First-principles data

the aqueous conversion of [Al(C3H2O4)(H2O)4]⁺ (octahedral, singlet, ligand bound by 2 carboxyl O) to [Al(C3H3O4)(OH)(H2O)4]⁺ (octahedral, singlet, ligand bound by 1 carboxyl O, protonated at carboxyl O), balanced by liquid water; ligand, in any protonation state: malonate | LC-ωPBE-D3(BJ)/SMD//B3LYP-D4 with no outer waters (remark: not checked against measurements) | standard free energy change ΔG° at 25 °C: 41.5 kJ/mol
aqueous conversion of [WO2(C4H3O6)(OH)(H2O)]²⁻ (distorted octahedral, singlet, ligand bound by 1 alcohol O and 1 carboxyl O, protonated at alcohol O) to [WO2(C4H3O6)(OH)]²⁻ (octahedral, singlet, ligand bound by 1 alcohol O and 2 carboxyl O, protonated at alcohol O), balanced by liquid water; ligand, in any protonation state: L-tartrate | ωB97M-V/SMD//B3LYP-D4 with no outer waters (remark: not checked against measurements) | standard free energy change ΔG° at 25 °C: -15.7 kJ/mol
the aqueous conversion of [Mn(H2PO4)(H2O)5]⁺ (octahedral, sextet, ligand bound by 1 phosphoryl O, protonated at phosphoryl O ×2) to [Mn(H2PO4)(H2O)4]⁺ (trigonal bipyramidal, sextet, ligand bound by 1 phosphoryl O, protonated at phosphoryl O ×2), balanced by liquid water; ligand, in any protonation state: phosphate | PBE0-D3(BJ)/SMD//B3LYP-D4 with no outer waters (remark: not checked against measurements) | standard free energy change ΔG° at 25 °C: 14.8 kJ/mol
aqueous conversion of [Sn(OH)2(H2O)4]²⁺ (octahedral, singlet) to [Sn(OH)2(H2O)5]²⁺ (pentagonal bipyramidal, singlet), balanced by liquid water | PBE0-D3(BJ)/SMD//B3LYP-D4 with no outer waters (remark: not checked against measurements) | standard free energy change ΔG° at 25 °C: 15.4 kJ/mol
aqueous conversion of [Cu(C5H8NO2)(H2O)] (distorted T-shaped, singlet, ligand bound by 1 amine N and 1 carboxyl O) to [Cu(C5H8NO2)(H2O)3] (seesaw, singlet, ligand bound by 1 amine N), balanced by liquid water; ligand, in any protonation state: L-prolinate | LC-ωPBE-D3(BJ)/SMD//B3LYP-D4 with no outer waters (remark: not checked against measurements) | standard free energy change ΔG° at 25 °C: 37.1 kJ/mol
the aqueous conversion of [MoO2(C2H3O2)(C2H4O2)(OH)(H2O)] (distorted octahedral, singlet, ligand bound by 2 carboxyl O, protonated at carboxyl O) to [MoO2(C2H3O2)(C2H4O2)(OH)] (octahedral, singlet, ligand bound by 3 carboxyl O, protonated at carboxyl O), balanced by liquid water; ligand, in any protonation state: acetate | r²SCAN-D4/SMD//B3LYP-D4 with no outer waters (remark: not checked against measurements) | standard free energy change ΔG° at 25 °C: -12.5 kJ/mol
[NbOF(OH)2(H2O)2](aq) (distorted Oh, singlet) → [NbOF(OH)2(H2O)](aq) (TBP, singlet), balanced by liquid water | r²SCAN-D4/SMD//B3LYP-D4 with no outer waters (remark: not checked against measurements) | standard free energy change ΔG° at 25 °C: 16.0 kJ/mol
aqueous conversion of [Co(CH2N5)2(H2O)4] (octahedral, quartet, ligand bound by 2 ring N) to [Co(CH2N5)2(H2O)3] (trigonal bipyramidal, quartet, ligand bound by 2 ring N), balanced by liquid water; ligand, in any protonation state: 5-aminotetrazolate | ωB97M-V/SMD//B3LYP-D4 with no outer waters (remark: not checked against measurements) | standard free energy change ΔG° at 25 °C: 14.0 kJ/mol
process [InF2(OH)(H2O)3](aq) → [InF2(OH)(H2O)2](aq) (octahedral singlet to trigonal bipyramidal singlet), balanced by liquid water | r²SCAN-D4/SMD//B3LYP-D4 with no outer waters (remark: not checked against measurements) | standard free energy change ΔG° at 25 °C: 13.6 kJ/mol
aqueous conversion of [Ru(C6H5O2)(H2O)4]²⁺ (octahedral, doublet, ligand bound by 1 phenolic O and 1 phenolic OH, protonated at coordinated phenolic O) to [Ru(C6H5O2)(H2O)5]²⁺ (octahedral, doublet, ligand bound by 1 phenolic O, protonated at phenolic O), balanced by liquid water; ligand, in any protonation state: catecholate | ωB97M-V/SMD//B3LYP-D4 with 12 explicit outer waters and a learned potential's vibrations (remark: not checked against measurements; unsure by about 10 kJ/mol) | standard free energy change ΔG° at 25 °C: 31.0 kJ/mol
the aqueous conversion of [SbF2(OH)(H2O)2] (distorted square pyramidal, singlet) to [SbF2(OH)(H2O)] (seesaw, singlet), balanced by liquid water | ωB97M-V/SMD//B3LYP-D4 with no outer waters (remark: not checked against measurements) | standard free energy change ΔG° at 25 °C: -10.6 kJ/mol
the aqueous conversion of [Cu(C2O4)2(H2O)]²⁻ (square pyramidal, doublet, ligand bound by 4 carboxyl O) to [Cu(C2O4)2(H2O)2]²⁻ (octahedral, doublet, ligand bound by 4 carboxyl O), balanced by liquid water; ligand, in any protonation state: oxalate | LC-ωPBE-D3(BJ)/SMD//B3LYP-D4 with no outer waters (remark: not checked against measurements) | standard free energy change ΔG° at 25 °C: 33.6 kJ/mol